Computed values

GaN, defect pair of a Ga vacancy defect and Si at the Ga position, charge +1, spin 3/2, about C1 symmetry, nucleus: Ga with 4 N at 1.93 to 1.94 Å, 1.93 Å from the atom with the most spin / PBEsol on HSE06 geometries (remark: a state with opposed spins is lower; the ground state is unsure) / ⁶⁹Ga quadrupole coupling constant: 9.57 MHz / atomic spin population (Voronoi partitioning): 0.000 electrons